First-principles data

Compound; Space group; Case; Method; Remark; Result
Hf2ZrCN2(010); Immm; 11.4 Å film; DFT (PBEsol); -; density of states within about 0.2 eV of the Fermi energy 0.276 states/eV per atom
Au4In2Sb; P21/m; V_In[0] (8-fold site), 28-atom cell, from the pure elements; HSE06 hybrid DFT; doubtful: it includes the strain energy of another functional's geometry; formation enthalpy 1.00 eV
ordered PbS0.5Se0.5; Pmn21; -; MACE-MPA-0 (machine-learned potential); -; compression modulus 39 GPa
ScZr9Al2; P4/mmm; Al_i[0], 24-atom cell; DFT (PBEsol); -; density of states within about 0.4 eV of the Fermi energy 1.011 states/eV per atom
Ru2Ni3Al3Si2; Amm2; -; r2SCAN meta-GGA; -; "density 7.145 g/cm³; average nearest-neighbor distance ⟨d_NN⟩ 2.444 Å; length of lattice vector a 2.922 Å; b-axis lattice constant 4.041 Å; unit-cell edge length c 20.28 Å; mean interatomic distance between aluminum and its 14 nearest neighbouring atoms 2.670 Å"
CrIrAl2(110); Fm-3m; 6.4 Å film; DFT (PBEsol); doubtful; spin polarisation of the electronic states near the Fermi level 18.22 %
Tl4ZnHgSn2S8; P2; -; DFT (PBEsol); -; "hole eff. mass (directional harmonic avg.) 0.972 m0; formation energy referenced to the C2 phases of Tl2HgSnS4 and Tl2ZnSnS4 10.10 meV atom⁻¹"
InSbSnS(11-20); R3m; 7.1 Å film; HISS+SOC; -; calculated minimum direct band gap 1.168 eV
Zr4TaNb3N8; Amm2; C_N (next to 3 Nb, 1 Ta and 2 Zr), 1 in 16; r2SCAN meta-GGA; -; density of states within about 0.4 eV of the Fermi energy 0.391 states/eV per atom
Ti5Te4; I4/m; S_Te, 1 in 12; BEEF-vdW; doubtful: it includes the strain energy of another functional's geometry; substitutional energy -1.10 eV
W2ReS5Se; Cm; sheet, 2 layers; SOGGA; -; density of states within about 0.2 eV of the Fermi energy 0.440 states/eV per atom
BaPdGeSi2(100); I4mm; 8.8 Å film; r2SCAN meta-GGA; -; "average nearest-neighbor distance ⟨d_NN⟩ 2.630 Å; film thickness t from the outermost nuclear positions 6.996 Å; shortest interatomic contact 2.340 Å"
Cu3Ge; P63/mmc; -; r2SCAN meta-GGA; -; atomic volume 12.4 Å³/atom
Sc2Mn2Fe3CoC2; Fmmm; -; DFT (PBEsol); -; "polycrystalline transverse sound velocity 3.926 km/s; θ_D from the mean sound velocity 586.6 K"
InBi2Se4; R-3m; ultrathin sheet, 1 layer; DFT-LDA; -; WF 4.99 eV
TiSiO4; P21/c; -; DFT (PBEsol); -; atomic volume 9.0 Å³/atom
InGa5N5Sb; P3m1; F_i[0], 36-atom cell, from the pure elements; DFT (PBEsol); -; formation enthalpy -3.64 eV
NiC2O4; P21/c; neutral Ni vacancy, 28-atom cell; DD-RSH-CAM; not the ground state; "calculated widest DOS gap near the Fermi level E_F 3.475 eV; net spin magnetisation per cell 4 μB; largest atomic spin magnetic moment 1.811 μB"
HfTiSSe3; -; vanadium incorporated on the Ti sublattice in a sheet, 1 in 6; r2SCAN meta-GGA; -; substitutional energy 1.70 eV
LiCo2IO6; R3; -; DFT (PBEsol); -; "length of lattice vector a 5.133 Å; unit-cell edge length c 12.71 Å; density 5.974 g/cm³; average nearest-neighbor distance ⟨d_NN⟩ 1.933 Å; mean interatomic distance between cobalt and its 6 nearest neighbouring atoms 1.912 Å"
FeZnSn2O6; R3; -; BEEF-vdW; -; "density of states within about 0.4 eV of the Fermi energy 0.309 states/eV per atom; spin polarisation of the electronic states near the Fermi level -95.42 %; largest atomic spin magnetic moment 3.634 μB"
Mg3SeTe2; Cc; -; BLYP; doubtful; hole eff. mass (directional harmonic avg.) 0.579 m0
HgZn2SSe2; Pm; Al substituting for Zn (site 2 of 4), 1 in 8; TASK; -; "calculated widest DOS gap near the Fermi level E_F 1.204 eV; calculated electronic gap between occupied and empty levels 0.000 eV"
SrYPb6; Fm-3m; Ag_Pb, 1 in 24; r2SCAN meta-GGA; -; "length of lattice vector a 9.811 Å; mean dopant–neighbour distance over the 12 closest atoms 3.412 Å; per-atom volume change ΔV/V_0 -1.286 %"